Simulation summary

PBEsol run on Cu (copper) [Fm3̄m], S adatom on the (111) surface, unreconstructed, with the A step (close-packed, with a square microfacet), on the vicinal (557) surface with terraces 12.4 Å wide, one S per 7.6 Å of step, with S in the terrace's middle, in an fcc hollow, bonded to 3 Cu of the terrace finished: height h above the ideal (unrelaxed) terrace = 1.60 Å, closest S-Cu contact = 2.20 Å
PBEsol run on Ru (ruthenium) [P6₃/mmc], Cl adatom on the (0001) surface, unreconstructed, with the B step (close-packed, with a triangular microfacet), on the vicinal (01-19) surface with terraces 10.5 Å wide on average, between A and B steps in turn, one Cl per 8.1 Å of step, with Cl in the terrace's middle, in an hcp hollow, bonded to 3 Ru of the terrace finished: height h above the ideal (unrelaxed) terrace = 1.82 Å, closest Cl-Ru contact = 2.42 Å